Simulation summary

* Ti8MoSi2 in C2/m, monoclinic: r2SCAN meta-GGA volume per atom 16.3 Å³ per atom
* Na2Al2Se3 in C2/m, monoclinic: r2SCAN meta-GGA volume per atom 24.3 Å³ per atom
* ordered MgTe0.5S0.5 in R3m, rhombohedral: r²SCAN+rVV10 volume per atom 27.6 Å³ per atom
* ordered Ba0.5Ca0.5Si2 in Pbam, orthorhombic: r2SCAN meta-GGA volume per atom 23.7 Å³ per atom
* CaPd2Al2 in I4/mmm, tetragonal: r2SCAN meta-GGA volume per atom 18.9 Å³ per atom
* Ba4Au9Al13 in P-6m2, hexagonal: r2SCAN meta-GGA volume per atom 20.9 Å³ per atom
* Zr2Mo3Si4 in Pnma, orthorhombic: r2SCAN meta-GGA volume per atom 15.6 Å³ per atom
* Sc5Ag4In in P4/mmm, tetragonal: r2SCAN meta-GGA volume per atom 20.4 Å³ per atom